Simulation summary

Sb₃InSe₂S₂Te₂ in Cm by r2SCAN+D3(BJ) -> average volume per atom 27.4 Å3/atom
V₂O in P-3m1 by DFT-LDA -> average volume per atom 9.9 Å3/atom
CaPdAu in Imma by DFT (PBEsol) -> average volume per atom 19.4 Å3/atom
AgCu2Zn4 in I4/mmm by vdW-DF2 -> density of states within about 0.2 eV of the Fermi energy 0.256 states/eV per atom
WC-type ZrS in P-6m2, (10-10) biaxial strain, ε = -2% by hybrid DFT (HSE06) -> energy relative to the unstrained structure 13.25 meV per atom, average in-plane stress (tensile positive) -6.241 GPa
Ta₄W in R-3m, in the V₄W lattice by DFT (r2SCAN) -> density of states within about 0.2 eV of the Fermi energy 0.758 states/eV per atom
Bi₂InTe₂Se₂Cl in Cm by DFT (PBEsol) -> formation energy from the elements -0.41 eV/atom
Cs2HgGeSe4 in I-42m, -2.4% uniaxial strain along [110] by r2SCAN+rVV10+SOC -> calculated VBM–CBM gap 1.74 eV
YGa₄AlN₆ in P3m1 by r2SCAN+D3(BJ) -> average volume per atom 12.1 Å3/atom
Pd₃CuIn₂ in P4/mmm by hybrid DFT (HSE06) -> calculated VBM–CBM gap 0.00 eV
Pb2TeBr2 in R-3m by r2SCAN+rVV10 -> electron effective mass m* 0.24 m₀
YGaP₂ in P-4m2 by GLLB-SC -> electron effective mass m* 0.40 m₀
In₂AlGaS₄ in Cm, (010) biaxial strain, ε = +1% by hybrid DFT (HSE06) -> calculated VBM–CBM gap 1.68 eV
NiAu2F8 in C2/m by DSH -> magnetic moment 0.18 μ_B/atom
CaZn2P2 in P-3m1, +4.5% uniaxial strain along [11-20], other dimensions held by TASK -> calculated VBM–CBM gap 1.22 eV
CsKLi₂ZrSe₄ in P2, uniaxial strain ∥ [100]: -3%, transverse dimensions constant by DFT (r2SCAN) -> calculated VBM–CBM gap 2.80 eV
Ge₉C in R3m by HISS -> calculated VBM–CBM gap 0.00 eV
SrAl₄O₇ in C2/c, (001) biaxial strain, ε = +1% by hybrid DFT (HSE06) -> calculated VBM–CBM gap 5.42 eV [lab value: SrAl4O7 (C2/c): optical gap 5.11 eV (powder, doped with 15% Dy3+, combustion synthesis, UV absorption)]
Sc₂GeSi₂ in P4/mbm by r2SCAN+rVV10 -> formation energy from the elements -0.62 eV/atom
Zr2Co2NiPd in C2/m by HISS (remark: without LO-TO splitting) -> highest optical phonon frequency at Γ 347 cm^-1
Y₂TeSeF₂ in C2/m, +1% biaxial strain parallel to (010), zero out-of-plane strain by DFT-LDA -> energy relative to the unstrained structure 2.337 meV per atom, average in-plane stress (tensile positive) 1.704 GPa
GaAl₃PSb₃ in Cm by hybrid DFT (HSE06) -> calculated Eg^dir 1.117 eV, hole conductivity effective mass (directional harmonic mean) 0.202 m₀
Sc2TiRuAl2 in I4mm by DFT (PBEsol) -> bulk elastic modulus 114 GPa
Hf₂ZrLiN in P4/mmm by r2SCAN-L -> average volume per atom 17.5 Å3/atom